First-principles data

We ran DD-RSH-CAM on the carbon interstitial in tetragonal Al2SbAs (P-4m2) (ordered alloy) and found that its nearest-neighbour C–As distance, charge state +1 is 1.82 Å, its nearest-neighbour C–As distance, charge state 0 is 1.83 Å and its nearest-neighbour C–As distance, charge state -1 is 1.91 Å.
When a carbon substitutional on aluminum in cubic Al8SbAs7 (F-43m) (site 16e of an ordered alloy, neighbours 3×As and 1×Sb, ⟨d⟩ = 2.49 Å) is calculated with r²SCAN, the nearest-neighbour C–As distance, charge state +1 is 2.10 Å, the off-centre displacement of the C atom at charge +1 is 0.04 Å, the nearest-neighbour C–As distance, charge state 0 is 2.13 Å, the off-centre displacement of the C atom at charge 0 is 0.04 Å, the nearest-neighbour C–As distance, charge state -1 is 2.19 Å and the off-centre displacement of the C atom at charge -1 is 0.02 Å.